Calculated properties

Calculations on the reaction Ru(EtCp)2 → Ru(EtCp)* + EtCp* (Ru(EtCp)2 = bis(ethylcyclopentadienyl)ruthenium) at a full inhibitor layer of butanethiol (bound by BuSH → C4H9S* + ½ H2; 6.1 per nm²), less one molecule per cell, on bare tungsten(110) (1.48 nm² cell, gas at 10 Pa) with transition-state theory on rev-vdW-DF2//r²SCAN+rVV10 (remark: not checked against measurements; a structure isn't fully relaxed; from a constrained structure, not a true saddle; the final products' energy is unknown; the reference layer relaxed to a lower form; with estimated vibrations) yield a log10 of the net turnover frequency in s⁻¹ at 150 °C, neglecting competing reactions of -54.1, a log10 of the net turnover frequency in s⁻¹ at 250 °C, neglecting competing reactions of -44.1 and a log10 of the net turnover frequency in s⁻¹ at 350 °C, neglecting competing reactions of -37.3.
With transition-state theory on optB88-vdW//r²SCAN+rVV10, we obtain for the reaction C4H9S* → C4H8 + S* + H* at a full inhibitor layer of butanethiol (bound by BuSH + NH2* → C4H9S* + NH3; 3.8 per nm²) on amine-functionalized monoclinic HfO2(001) bearing 3.8 bridging NH2 and 3.8 bridging OH groups per square nanometer (1.06 nm² cell) (remark: r2SCAN+rVV10 missed its lab check on layers' densities and losses; a higher saddle may lie on the way; other bonds change too; the slab has a lower form; with estimated vibrations) a log10 of the net turnover frequency in s⁻¹ at 150 °C, neglecting competing reactions of -19.3, a log10 of the net turnover frequency in s⁻¹ at 250 °C, neglecting competing reactions of -13.0, a log10 of the net turnover frequency in s⁻¹ at 350 °C, neglecting competing reactions of -8.7 and a log10 of the net turnover frequency in s⁻¹ at 450 °C, neglecting competing reactions of -5.6.